The (101̄0) surface of hexagonal Ca₃ZnAl₃Ge₂ (space group P6̄2m) (18.1 Å film) was studied in MACE-MPA-0 (machine-learned potential), where its surface formation energy equals 0.9 J/m2.
Within HSE06, the (100) surface of monoclinic Sc₂PdZn₆ (space group C2/m) (9.0 Å film) (remark: doubtful: it includes the strain energy of another functional's geometry) is found to have a surface formation energy of 1.1 J/m2.
The (001) surface of orthorhombic In₂BiTe (space group Cmcm) (6.1 Å film) was studied in r²SCAN, where its surface formation energy equals 0.2 J/m2.
The (11-20) surface of Cs2PdTeO6 (space group P-3m1) (12.8 Å film) was studied in vdW-DF2 (remark: doubtful: it includes the strain energy of another functional's geometry), where its surface formation energy equals 0.4 J/m2.
Within PBEsol, the (100) surface of tetragonal TaW₄Mo₄ (space group I4/mmm) (14.2 Å film) is found to have a surface formation energy of 4.0 J/m2.
The (100) surface of orthorhombic Co₃B (space group Pnma) (10.2 Å film) was studied in r2SCAN+rVV10 (remark: doubtful: it includes the strain energy of another functional's geometry), where its surface formation energy equals 3.2 J/m2.
Within PBEsol, the (110) surface of cubic V₂MoCr (space group Fm3̄m) (6.3 Å film) is found to have a surface formation energy of 3.2 J/m2.
Within MACE-MPA-0 (machine-learned potential), the (100) surface of stannite CuZn2InS4 (space group I-42m) (10.8 Å film) is found to have a surface formation energy of 0.9 J/m2.
Within PBEsol, the (110) surface of MgHfNiCu (space group F-43m) (6.6 Å film) is found to have a surface formation energy of 1.7 J/m2.
The (110) surface of BeGeN2 (space group I-42d) (7.4 Å film) was studied in PET-OMAD-S (machine-learned potential), where its surface formation energy equals 2.2 J/m2.
The (0001) surface of rhombohedral MgAg₃In₃ (space group R3̄) (11.1 Å film) was studied in PET-OMAD-S (machine-learned potential), where its surface formation energy equals 0.9 J/m2.
Within HSE06, the (010) surface of monoclinic Nb₅GaSn₂ (space group C2/c) (10.6 Å film) (remark: doubtful: it includes the strain energy of another functional's geometry) is found to have a surface formation energy of 2.2 J/m2.